Crystal & Symmetry & Theory & Remark & Heat of formation [eV per atom] \\
\hline
Ru2ZnGa & I4/mmm & PET-OMat-S (machine-learned potential) & - & 0.01 \\
ordered MnTe₀.₃₇₅Se₀.₆₂₅ & #8 & SOGGA & not the ground state; doubtful: it includes the strain energy of another functional's geometry & -0.06 \\
Mo₃Ir₄Co & #35 & r2SCAN & - & -0.06 \\
MgLi₂TiS₄ & #121 & MACE-MPA-0 (machine-learned potential) & - & -1.32 \\
C₆H₄F₄Br₂N₂ & #2 & LDA & - & -0.59 \\
Zr2Pb & I4/mcm & OFR2 & - & -0.23 \\
Sc₄NbGa₃ & #139 & r2SCAN & - & -0.46 \\
CaPbTl2Se2I2 & R3m & r2SCAN+rVV10 & - & -1.14 \\